Simulation summary

DD-r2SCAN run on monoclinic HfO2 (P21/c), As on O's site, on the O site with 3 Hf neighbours at a mean 2.08 Å, net spin 0 μB at charge +1 and 1 μB at charge 0 (remark: it has rearranged away from the named sites; a lower electronic state was found; one charge is never the lowest (negative U); such values missed their lab check) finished: vertical emission energy if radiative (electron capture at charge +1) = 0.72 eV, vertical photoionization energy (electron release from charge 0) = 4.40 eV